DFT results

KZn(BH4)Cl2 in P21/m
functional: r²SCAN+rVV10
heat of formation: -0.79 eV/atom

Ca3Hg4Po in R-3m
functional: r²SCAN
heat of formation: -0.77 eV/atom

YZnPO in R-3m
functional: r²SCAN
heat of formation: -2.09 eV/atom

half-Heusler TiIrAs
functional: r²SCAN+rVV10
heat of formation: -0.95 eV/atom